Calculated properties

DFT (PBEsol) predicts that LuFeNSe (space group P4/mmm, No. 123) (remark: not the ground state) has a compression modulus of 116 GPa.
DFT (PBEsol) predicts that Co2Ni3Al3 (space group Amm2) (at 5 GPa) has a total magnetic moment per atom of 0.12 μB/atom.